Formula	Symmetry	Method	Result
intermetallic GaAl₄	R3̄m	r²SCAN	plasma frequency 11.26 eV; rms Fermi velocity 14.5 ×10⁵ m/s; resistivity times mean free path 5.94 ×10⁻¹⁶ Ω m²; lowest plasma frequency 11.21 eV; highest plasma frequency 11.37 eV; resistivity times mean free path along best axis 5.90 ×10⁻¹⁶ Ω m²
intermetallic Ta₂V₃Ga	R3̄m	r²SCAN	plasma frequency 3.80 eV; rms Fermi velocity 2.90 ×10⁵ m/s; resistivity times mean free path 10.4 ×10⁻¹⁶ Ω m²; lowest plasma frequency 3.71 eV; highest plasma frequency 3.85 eV; resistivity times mean free path along best axis 9.92 ×10⁻¹⁶ Ω m²
Fe2Pd8Al	C2/m	r²SCAN	plasma frequency 4.17 eV; rms Fermi velocity 4.39 ×10⁵ m/s; resistivity times mean free path 15.7 ×10⁻¹⁶ Ω m²; lowest plasma frequency 3.71 eV; highest plasma frequency 4.50 eV; resistivity times mean free path along best axis 14.6 ×10⁻¹⁶ Ω m²
LaScNi2P2	P-3m1	r²SCAN	plasma frequency 3.22 eV; rms Fermi velocity 4.46 ×10⁵ m/s; resistivity times mean free path 22.5 ×10⁻¹⁶ Ω m²; lowest plasma frequency 2.35 eV; highest plasma frequency 3.57 eV; resistivity times mean free path along best axis 19.0 ×10⁻¹⁶ Ω m²
intermetallic WPt₆Ag	P4/mmm	r²SCAN	plasma frequency 3.48 eV; rms Fermi velocity 3.42 ×10⁵ m/s; resistivity times mean free path 15.9 ×10⁻¹⁶ Ω m²; lowest plasma frequency 2.89 eV; highest plasma frequency 3.74 eV; resistivity times mean free path along best axis 14.3 ×10⁻¹⁶ Ω m²
intermetallic AgAu₂Zn₂	P4/mbm	r²SCAN	plasma frequency 7.06 eV; rms Fermi velocity 11.0 ×10⁵ m/s; resistivity times mean free path 11.9 ×10⁻¹⁶ Ω m²; lowest plasma frequency 6.72 eV; highest plasma frequency 7.69 eV; resistivity times mean free path along best axis 9.19 ×10⁻¹⁶ Ω m²
intermetallic Ni₅Rh₂Zn	Fmmm	r²SCAN	plasma frequency 5.18 eV; rms Fermi velocity 4.16 ×10⁵ m/s; resistivity times mean free path 9.30 ×10⁻¹⁶ Ω m²; lowest plasma frequency 4.99 eV; highest plasma frequency 5.28 eV; resistivity times mean free path along best axis 8.19 ×10⁻¹⁶ Ω m²
Mg5Au6	Immm	r²SCAN	plasma frequency 6.73 eV; rms Fermi velocity 10.9 ×10⁵ m/s; resistivity times mean free path 12.4 ×10⁻¹⁶ Ω m²; lowest plasma frequency 5.81 eV; highest plasma frequency 7.28 eV; resistivity times mean free path along best axis 10.7 ×10⁻¹⁶ Ω m²
lanthanum ruthenium germanide La₂Ru₃Ge	R3̄m	r²SCAN	plasma frequency 3.27 eV; rms Fermi velocity 3.14 ×10⁵ m/s; resistivity times mean free path 16.6 ×10⁻¹⁶ Ω m²; lowest plasma frequency 3.21 eV; highest plasma frequency 3.30 eV; resistivity times mean free path along best axis 16.2 ×10⁻¹⁶ Ω m²
intermetallic CaScNi₁₀	Pmmm	r²SCAN	plasma frequency 4.04 eV; rms Fermi velocity 3.24 ×10⁵ m/s; resistivity times mean free path 11.7 ×10⁻¹⁶ Ω m²; lowest plasma frequency 3.66 eV; highest plasma frequency 4.47 eV; resistivity times mean free path along best axis 9.22 ×10⁻¹⁶ Ω m²
La3Co4Ni2	C2/m	r²SCAN	plasma frequency 1.84 eV; rms Fermi velocity 2.14 ×10⁵ m/s; resistivity times mean free path 34.6 ×10⁻¹⁶ Ω m²; lowest plasma frequency 1.44 eV; highest plasma frequency 2.08 eV; resistivity times mean free path along best axis 28.5 ×10⁻¹⁶ Ω m²
Mg6NiAu5	Cmmm	r²SCAN	plasma frequency 7.57 eV; rms Fermi velocity 11.1 ×10⁵ m/s; resistivity times mean free path 9.76 ×10⁻¹⁶ Ω m²; lowest plasma frequency 7.38 eV; highest plasma frequency 7.74 eV; resistivity times mean free path along best axis 9.41 ×10⁻¹⁶ Ω m²
vanadium ruthenium phosphide VRuP	Pnma	r²SCAN	plasma frequency 1.30 eV; rms Fermi velocity 1.82 ×10⁵ m/s; resistivity times mean free path 56.9 ×10⁻¹⁶ Ω m²; lowest plasma frequency 1.21 eV; highest plasma frequency 1.37 eV; resistivity times mean free path along best axis 51.4 ×10⁻¹⁶ Ω m²
Sc₆SeS₃	P2₁/m	r²SCAN	plasma frequency 1.75 eV; rms Fermi velocity 2.25 ×10⁵ m/s; resistivity times mean free path 38.5 ×10⁻¹⁶ Ω m²; lowest plasma frequency 1.47 eV; highest plasma frequency 2.00 eV; resistivity times mean free path along best axis 31.3 ×10⁻¹⁶ Ω m²
AgFe2I6Cl2	P-3	r²SCAN+U+rVV10	plasma frequency 0.81 eV; rms Fermi velocity 1.57 ×10⁵ m/s; resistivity times mean free path 134 ×10⁻¹⁶ Ω m²; lowest plasma frequency 0.45 eV; highest plasma frequency 0.94 eV; resistivity times mean free path along best axis 104 ×10⁻¹⁶ Ω m²
Sc3CoGa5	P-62m	r²SCAN	plasma frequency 3.14 eV; rms Fermi velocity 4.39 ×10⁵ m/s; resistivity times mean free path 22.8 ×10⁻¹⁶ Ω m²; lowest plasma frequency 3.13 eV; highest plasma frequency 3.15 eV; resistivity times mean free path along best axis 21.8 ×10⁻¹⁶ Ω m²
barium zinc fluoride Ba₂ZnF₇	C2/c	r²SCAN	plasma frequency 0.56 eV; rms Fermi velocity 0.52 ×10⁵ m/s; resistivity times mean free path 86.7 ×10⁻¹⁶ Ω m²; lowest plasma frequency 0.38 eV; highest plasma frequency 0.74 eV; resistivity times mean free path along best axis 54.8 ×10⁻¹⁶ Ω m²
intermetallic MoNi₆Zn	Pmm2	r²SCAN	plasma frequency 2.66 eV; rms Fermi velocity 2.02 ×10⁵ m/s; resistivity times mean free path 15.6 ×10⁻¹⁶ Ω m²; lowest plasma frequency 2.36 eV; highest plasma frequency 3.00 eV; resistivity times mean free path along best axis 14.1 ×10⁻¹⁶ Ω m²
intermetallic TiVMoRh	F4̄3m	r²SCAN	plasma frequency 3.29 eV; rms Fermi velocity 3.97 ×10⁵ m/s; resistivity times mean free path 20.4 ×10⁻¹⁶ Ω m²
V5WMo2	Pbam	r²SCAN	plasma frequency 4.06 eV; rms Fermi velocity 3.41 ×10⁵ m/s; resistivity times mean free path 11.1 ×10⁻¹⁶ Ω m²; lowest plasma frequency 3.79 eV; highest plasma frequency 4.47 eV; resistivity times mean free path along best axis 9.70 ×10⁻¹⁶ Ω m²
C36 Laves phase TiCr₂	-	r²SCAN	plasma frequency 3.32 eV; rms Fermi velocity 3.25 ×10⁵ m/s; resistivity times mean free path 16.4 ×10⁻¹⁶ Ω m²; lowest plasma frequency 2.86 eV; highest plasma frequency 3.53 eV; resistivity times mean free path along best axis 15.6 ×10⁻¹⁶ Ω m²
intermetallic ScPd₂Au	P4/mmm	r²SCAN	plasma frequency 2.84 eV; rms Fermi velocity 5.08 ×10⁵ m/s; resistivity times mean free path 38.4 ×10⁻¹⁶ Ω m²; lowest plasma frequency 2.80 eV; highest plasma frequency 2.92 eV; resistivity times mean free path along best axis 34.3 ×10⁻¹⁶ Ω m²
LaHgGe	C2/m	r²SCAN	plasma frequency 3.06 eV; rms Fermi velocity 4.51 ×10⁵ m/s; resistivity times mean free path 24.8 ×10⁻¹⁶ Ω m²; lowest plasma frequency 2.44 eV; highest plasma frequency 3.61 eV; resistivity times mean free path along best axis 18.1 ×10⁻¹⁶ Ω m²
hafnium zirconium silicide HfZr₅Si₄	P4/m	r²SCAN	plasma frequency 3.39 eV; rms Fermi velocity 3.36 ×10⁵ m/s; resistivity times mean free path 15.0 ×10⁻¹⁶ Ω m²; lowest plasma frequency 3.16 eV; highest plasma frequency 3.82 eV; resistivity times mean free path along best axis 11.8 ×10⁻¹⁶ Ω m²